{"compound": "an O vacancy holding two H in amorphous Ga-Zn oxide (Ga:Zn = 1:5)", "method": "hybrid DFT (HSE06)", "remark": "a learned potential made the glass; not checked against measurements", "spread (1σ) over sites in the reaction energy per H of H2 gas filling the vacancy, with charge 0 empty and 0 filled and the Fermi energy at the CBM [eV]": 0.24, "spread (1σ) over sites in the reaction energy per H of H2 gas filling the vacancy, with charge +2 empty and 0 filled and the Fermi energy at the CBM [eV]": 0.35}